AgCu5P (No. 123), neutral Ag on the Cu site (12-fold site), 28-atom supercell, elemental reference states / PET-OMAD-S (machine-learned potential) / defect formation energy 0.15 eV
NaY3SiS7 (P63), neutral Si interstitial, 24-atom cell, from the pure elements / r2SCAN / defect formation energy 3.81 eV
Pb5Se7Sn2 (No. 2), neutral Se vacancy defect (next to 5 Pb and 1 Sn), 28-atom supercell, elemental reference states / vdW-DF3-opt1 (remark: doubtful: it includes the strain energy of another functional's geometry) / defect formation energy 2.27 eV
Ag2AlZn5 (No. 139), neutral Ag on the Al site, 32-atom supercell, elemental reference states / r2SCAN / defect formation energy -0.38 eV
As4Ga3In3Sb2 (No. 6), neutral In vacancy defect (site 3 of 3), 24-atom supercell, elemental reference states / LDA (remark: doubtful) / defect formation energy 1.97 eV
Cd5S2Te4Zn (No. 156), neutral Te vacancy defect (site 3 of 4), 48-atom supercell, elemental reference states / HSE06 (remark: doubtful: it includes the strain energy of another functional's geometry) / defect formation energy 2.73 eV
Ru2Si2Yb (No. 139), neutral Si vacancy defect, 25-atom supercell, elemental reference states / HSE06 (remark: doubtful: it includes the strain energy of another functional's geometry) / defect formation energy 5.11 eV
Cu14GaIn (No. 123), neutral Cu vacancy defect (site 3 of 5), 32-atom supercell, elemental reference states / PET-OMAD-S (machine-learned potential) / defect formation energy 0.45 eV